| crystal | symmetry | system | functional | remark | result |
|---|---|---|---|---|---|
| Li3CdSc8Ni4 | I4/mmm | - | PET-OMat-S (machine-learned potential) | - | volume 19 Å³/atom |
| Ni4AuAgIn6 | P2/m | - | DFT-PBEsol | - | E_f -0.1 eV atom⁻¹ |
| tetragonal TiFe4Si3 | P4/mmm, tetragonal | -1% (001) biaxial strain | DFT-HSE06 | - | calculated lowest direct bandgap 1.138 eV |
| ilmenite-type NbLiO3 | - | uniaxial strain ε = +0.75% along [1-100] | DFT-r2SCAN | doubtful | directionally averaged hole effective mass (harmonic mean) 1.758 mₑ |
| Cd4SnSiO8 | P2/m | - | LAK | - | E_f -1.8 eV atom⁻¹ |
| HfTa2AlC3 | R3m | - | PET-OMat-S (machine-learned potential) | - | E_f -0.5 eV atom⁻¹ |
| trigonal Cr2SbTe6 | P-31m, trigonal | - | SCAN+rVV10 | - | net spin moment 0.5 μB/atom |
| rhombohedral Ge4Sn3Se2Te5 | R3m, rhombohedral | - | PET-OMat-S (machine-learned potential) | - | bulk modulus K 30 GPa |
| monoclinic Zn6AuCuIr4 | C2/m, monoclinic | Immm ordered phase | DFT-HSE06 | - | density of states within about 0.4 eV of the Fermi energy 0.175 states/eV per atom |
| tetragonal SnCdAg2Te4 | I-42m, tetragonal | uniaxial [001] strain of +2%, laterally clamped | DFT-PBEsol | - | energy relative to the unstrained structure 2.075 meV per atom; uniaxial tensile stress (negative in compression) 1.065 GPa |
| rhombohedral Ca4P2HBr | R-3m, rhombohedral | - | DFT-PBEsol | without LO-TO splitting | maximum zone-center phonon frequency (no LO-TO splitting) 676 cm⁻¹ |
| eriochalcite (H4CuO2Cl2) | - | 5 GPa | rev-vdW-DF2 | - | net spin moment 0.1 μB/atom |
| GaBN2 | P-4m2 | +2% uniaxial strain along [110] | DFT-HSE06 | doubtful: the result may have an error that comes from the set-up or the analysis | CBM effective mass 0.44 mₑ |
| Ga3AlTeSe3 | P3m1 | at 3 GPa | HSE06+D3 | - | calculated lowest direct bandgap 1.508 eV; directionally averaged hole effective mass (harmonic mean) 0.276 mₑ |
| tetragonal BiGaIr2Nb2 | I-42d, tetragonal | - | DFT-HSE06 | - | E_f -0.6 eV atom⁻¹ |
| Ta5AlC2 | P-6m2 | - | DFT-PBEsol | - | calculated E_g 0.0 eV |